First-principles data

1. alpha-cristobalite SiO2 (101) surface, single silanol coverage 4.9 /nm², reaction O-WCl4* + AlMe3 → O-WMeCl3* + AlMe2Cl (ligand swap with a co-reactant; following O-H* + WCl5 → O-WCl4* + HCl; the grafted W is bonded to one O and one OH of the surface), lateral cell area of 1.63 nm²: HSE06-D3(BJ)//r2SCAN+rVV10 with a ωB97M-V cluster correction (remark: not checked against measurements) adsorption energy before reaction (negative if bound) -1.13 eV, reaction energy ΔE, separated reactants → separated products -0.74 eV, energy change from separated reactants to products still adsorbed on the surface -2.11 eV, E_des of the gaseous product 1.37 eV
2. Rh2Al9 (No. 14), r2SCAN-relaxed structure, a < b < c: HSE06 product of bulk resistivity and electron mean free path ρ_0λ (constant λ, conductivity averaged over directions) 27.2 ×10⁻¹⁶ Ω m²
3. aluminum (No. 225), decohesion between adjacent (310) planes: r²SCAN (remark: this method missed its lab check; leaves out plastic flow and lattice trapping) Griffith K_Ic for the least tough crack-front direction 0.53 MPa m^0.5, mode I critical stress intensity factor from the Griffith criterion, maximized over crack-front directions 0.54 MPa m^0.5
4. germanium (No. 194), As_Ge at the (0001) I3 (T2) stacking fault, q = +1: PBEsol on rescaled r2SCAN geometries (VASP) (remark: not checked against measurements) segregation energy at the site closest to the fault plane (negative = bound) -0.003 eV
5. reaction RuCp2* → Ru(Cp)* + (Cp)* on Ru(0001) precovered with 7.5 NH per nm², lateral cell area: 1.59 nm²: r2SCAN+rVV10//rev-vdW-DF2 (remark: the same calculation in rev-vdW-DF2 missed its lab check on clean surfaces' barriers; the barrier may be too high, as the path starts above the reactants' lowest state; DFT didn't follow the whole path) activation energy from the adsorbed reactant 1.83 eV, transition-state level on the energy profile, with the gas-phase reactant as zero 0.80 eV
6. amorphous InGaZnO4 (cooled at 3 K/ps), Zn atom (bonded to 4 O at 1.91 to 2.01 Å) (the lower in coupling of 2 such), defect-free, quenched sample 8: r2SCAN with semicore states (remark: such values missed their lab check; a learned potential made the glass) electric quadrupole interaction constant C_Q(⁶⁷Zn) -18.9 MHz
7. SrAu3Al2 (No. 62), structure optimized with r2SCAN, axes chosen so that a > c > b: LAK + Boltzmann transport with a constant mean free path (remark: not checked against measurements) transverse orbital magnetoresistance ratio averaged over three axes for field times mean free path of 100 T nm 5.8 %, transverse orbital magnetoresistance ratio averaged over three axes for field times mean free path of 1000 T nm 100 %, three-axis-averaged longitudinal orbital magnetoresistance at Bλ = 100 T·nm 2.9 %, three-axis-averaged longitudinal orbital magnetoresistance at Bλ = 1000 T·nm 44 %
8. gas-phase dissociation PH2(OtBu) → PH(OtBu) + H: PBE0-D3(BJ)//ωB97X-D3(BJ) (remark: not checked against measurements) D_0 3.09 eV
9. CHC-covered Ni/Si-terminated NiSi(010) (b < a < c setting), lateral cell area: 1.16 nm²: r2SCAN+rVV10//rev-vdW-DF2 (remark: not checked against measurements) average formation energy per adsorbate with respect to CH4 and H2 gases, 0.9 adsorbates/nm² 3.03 eV
10. bare monoclinic HfO2(-111) substrate, ordered monolayer of the phosphonic acid C10H6F17O3P (R-PO(OH)2 → RPO3H* + H*, R = 1H,1H,2H,2H-perfluorodecyl, H* on a surface anion), Γ = 3.44 molecules nm⁻², 3/cell: optB88-vdW on rev-vdW-DF2 geometries (remark: not checked against measurements) per-molecule reaction energy ΔE_r (from the uncoated surface and gaseous reactant, ΔE_r < 0 favorable) -4.29 eV
11. second transition state in the aqueous cleavage of the Ga-O bond of Ga(OH)2(H2O)-OSn(OH)3 (a cluster model of an oxide of In, Ga, Zn or Sn, such as IGZO or ITO) by H2O2 (keeping its O-O bond), 3 further explicit waters, etchant at 1 mol/L, a path on which the metal first binds the new group; at this point: Ga-O breaks: B3LYP-D4/C-PCM Ga-O bond distance (bond to the leaving group) 2.825 Å, imaginary frequency magnitude 90 1/cm
12. gas-phase reaction SiI2 → SiI + I: ωB97M(2)//PBE0-D3(BJ) heat of reaction, ΔH, at 298 K 273.3 kJ/mol
13. gas-phase dissociative ionization e⁻ + TaMe5 → TaMe4 + CH3⁺ + 2 e⁻: B2GP-PLYP-D3(BJ)//ωB97X-D3(BJ) (remark: not checked against measurements; a structure keeps a stray imaginary mode) thermochemical threshold at 0 K 12.17 eV
14. amorphous In-Ga-Zn oxide (In:Ga:Zn = 3:1:2), Zn atom (bonded to 4 O; 2.97 Å from the defect) at an O vacancy holding one H (charge +1; as H on metal; the missing O was bonded to 1 In, 1 Ga and 2 Zn; nearest metals Ga at 1.7 Å, In at 2.2 Å, Zn at 2.9 Å, Zn at 3.0 Å and Zn at 3.0 Å): r²SCAN (remark: such values missed their lab check; a learned potential made the glass; includes a lasting rearrangement of the glass) electric quadrupole interaction constant C_Q(⁶⁷Zn) 27.7 MHz, quadrupolar asymmetry 0.43
15. La2Al3Ge4 (No. 64), r2SCAN-relaxed structure, a < c < b: PBEsol Fermi velocity averaged over the Fermi surface 5.62 ×10⁵ m/s
16. amorphous In-Ga-Zn-O (In:Ga:Zn = 2:1:1), O atom (bonded to 3 In and 1 Zn; 2.65 Å from the defect) at interstitial H (charge +1; as a hydroxyl; nearest metals Zn at 2.3 Å, In at 2.6 Å, In at 2.7 Å, In at 2.9 Å and In at 2.9 Å): r²SCAN (remark: such values missed their lab check; a learned potential made the glass) NQCC C_Q for ¹⁷O -1.98 MHz, quadrupolar asymmetry 0.31
17. amorphous In-Ga-Zn oxide (In:Ga:Zn = 4:1:1), O atom (bonded to 4 In; 3.30 Å from the defect) at interstitial H (charge +1; as a hydroxyl; nearest metals In at 2.6 Å, In at 2.6 Å, In at 2.7 Å, In at 3.2 Å and In at 3.5 Å): LAK on r2SCAN geometries (remark: such values missed their lab check; a learned potential made the glass; the structure isn't a minimum in HSE06) NQCC C_Q for ¹⁷O -1.45 MHz
18. LiNbO3-type lithium tantalate, Sb replacing Li, atoms exchanged with reservoirs of the pure elements: rev-vdW-DF2 with HSE06 band edges (remark: an unsure finite-size correction; not checked against measurements) defect formation energy at mid-gap 2.58 eV, defect charge state q (E_F at midgap) 4 e
19. reaction Ti(NH2)CpCl2* → Ti(HCl)Cp(NH)Cl* on N/Ti-terminated TiN(100): optB88-vdW//rev-vdW-DF2 (remark: this method puts whole depositions too far uphill) reaction energy relative to isolated adsorbed species, without coadsorbate interactions 4.38 eV
20. [Si(C4H3O5)(OH)3]2− in water, tetrahedral, singlet, ligand bound by 1 alcohol O; ligand, in any protonation state: L-malate: B3LYP-D4/C-PCM with no outer waters O–H distance for the bond involving the most positive hydrogen atom 0.968 Å, zero-point energy 312.9 kJ/mol, coordination number of silicon 4
21. Si(NHSiH3)2(NH2)-NH2 + H2O reaction in aqueous solution (H2PO4⁻-assisted Si–N cleavage, silicon nitride cluster model), associative pathway, 3 additional explicit waters, etchant concentration 1 mol/L: r2SCAN-D4/SMD//B3LYP-D4 (remark: this method missed its lab check; the change with temperature is unreliable; ωB97M-V's Si-N barriers are far below those from measured etch rates) log10(k_Eyring/s⁻¹) per bond at 80 °C with 1 mol/L etchant 4.9, log10(k_Eyring/s⁻¹) per bond at 160 °C with 1 mol/L etchant 5.7
22. Si–O bond cleavage in SiH(OH)2–OSiH3 (HSQ cluster model) by HF in aqueous solution, associative pathway, 3 additional explicit waters, etchant concentration 1 mol/L: ωB97M-V/C-PCM//B3LYP-D4 (remark: this method missed its lab check; the change with temperature is unreliable) log10(k_Eyring/s⁻¹) per bond at 80 °C with 1 mol/L etchant 2.5
23. Pca2₁ Hf0.75Zr0.25O2 with 6.25% Sc on cation sites, compensated by vacancies on 1.56% of O sites, zero external stress, random alloy modelled by one Hf23Zr7Sc2O63 SQS: LDA (remark: not checked against measurements) a lattice parameter 5.180 Å, lattice parameter b 4.986 Å, cell length c 5.016 Å
24. Rh(111) (clean surface), reacted HCOOH (split into CHO2 (on Rh) and H (on Rh)), adsorbed at a surface density of 1.01 × 10¹⁴ per cm²: r2SCAN on r2SCAN+rVV10 geometries (remark: other products may be lower) work function of the adsorbate-covered surface 5.23 eV